Calculated properties

Pd2NiGe2Si (P-4m2, No. 115) was studied in PBEsol, where its E_form equals -0.37 eV atom⁻¹. Within PET-OMAD-S (machine-learned potential), Ge11Si (Cm) is found to have an E_form of 0.00 eV atom⁻¹. HfW3Si3Ge (Pm, No. 6) was studied in MACE-MPA-0 (machine-learned potential), where its E_form equals -0.08 eV atom⁻¹. Within MACE-MPA-0 (machine-learned potential), GaB2N2P (P3m1, No. 156) is found to have an E_form of -0.29 eV atom⁻¹. Experimentally, ZrSiO4 (phase not stated) has a formation enthalpy of -2036 kJ/mol (298 K). Within LDA, zirconium(IV) silicate (P-421m, No. 113) (remark: doubtful: it includes the strain energy of another functional's geometry) is found to have an E_form of -3.32 eV atom⁻¹. Within rVV10, SnSeTe (P3m1) (remark: doubtful: it includes the strain energy of another functional's geometry) is found to have an E_form of -0.14 eV atom⁻¹. BiPO5 (Cc, No. 9) was studied in r2SCAN+D3(BJ)-ATM, where its E_form equals -1.55 eV atom⁻¹. Experiment gives SnS2 (P-3m1) a formation enthalpy of -167 kJ/mol (298 K). stannic sulfide (Fd-3m, No. 227) was studied in PBE+D3, where its E_form equals -0.49 eV atom⁻¹. Within WC, dimercury oxide (Pn-3m, No. 224) is found to have an E_form of 0.17 eV atom⁻¹. AlBN2 (Amm2) was studied in rev-vdW-DF2, where its E_form equals -1.07 eV atom⁻¹. In4Sb3As (P-43m, No. 215) was studied in MACE-MPA-0 (machine-learned potential), where its E_form equals -0.14 eV atom⁻¹. In experiments on ZrBr4 (Pa-3), the formation enthalpy is -761 kJ/mol (298 K). Within rev-vdW-DF2, zirconium(IV) bromide (P2/c, No. 13) is found to have an E_form of -1.68 eV atom⁻¹. RbCsAu6S4 (Cm, No. 8) was studied in PBEsol+D3(BJ) (remark: doubtful: it includes the strain energy of another functional's geometry), where its E_form equals -0.19 eV atom⁻¹. VIr2NbO8 (Imm2, No. 44) was studied in PBEsol, where its E_form equals -1.77 eV atom⁻¹. Within PBEsol, CsCaHfNbO6 (F-43m, No. 216) is found to have an E_form of -2.88 eV atom⁻¹. Within PBE, Dy2FeC4 (Ibam, No. 72) is found to have an E_form of -0.30 eV atom⁻¹. Within PBE, InAgO (Cmme, No. 67) (remark: doubtful: it relaxed to a cell whose proportions differ from the given one's by over 8%) is found to have an E_form of -0.32 eV atom⁻¹. Within MS2, zinc-blende SiSn is found to have an E_form of 0.19 eV atom⁻¹. Measurements on YAlO3 (perovskite, Pnma) find a formation enthalpy of -1813.4 kJ/mol (298 K). yttrium monoaluminate (R-3c, No. 167) was studied in PBEsol, where its E_form equals -3.40 eV atom⁻¹. RuPd2Ni3Si3 (Amm2, No. 38) was studied in r2SCAN (remark: doubtful: it includes the strain energy of another functional's geometry), where its E_form equals -0.56 eV atom⁻¹. BaSc2HfO6 (R32, No. 155) was studied in r2SCAN, where its E_form equals -3.46 eV atom⁻¹. InGaNAs (P3m1, No. 156) was studied in PW91 (remark: doubtful: it includes the strain energy of another functional's geometry), where its E_form equals -0.02 eV atom⁻¹. Within r2SCAN, VNi3Si8 (Cmmm, No. 65) is found to have an E_form of -0.22 eV atom⁻¹. cubic caesium lead fluoride was studied in PBE+D3(BJ) (remark: doubtful: it includes the strain energy of another functional's geometry), where its E_form equals -2.59 eV atom⁻¹. Within optB88-vdW, TaW2MoTe8 (Pmm2, No. 25) is found to have an E_form of -0.16 eV atom⁻¹. Ga2AlBN4 (Pm) was studied in PBE (remark: doubtful: it includes the strain energy of another functional's geometry), where its E_form equals -0.60 eV atom⁻¹. Within PBEsol, a nanosheet of TiVO4 is found to have an E_form of -2.55 eV atom⁻¹. In2PAs (P3m1, No. 156) was studied in PBE (remark: doubtful: it includes the strain energy of another functional's geometry), where its E_form equals -0.23 eV atom⁻¹. Ge4C (I-4m2, No. 119) was studied in PBE, where its E_form equals 0.43 eV atom⁻¹. Within SevenNet-0 (machine-learned potential), Fe8CoNi3 (P-3m1, No. 164) is found to have an E_form of 0.00 eV atom⁻¹. Within PBE, OsSnS (Pmn21, No. 31) is found to have an E_form of -0.15 eV atom⁻¹. Within PBE+U, Cs2K2Mn3O6 (C2/m, No. 12) is found to have an E_form of -1.79 eV atom⁻¹.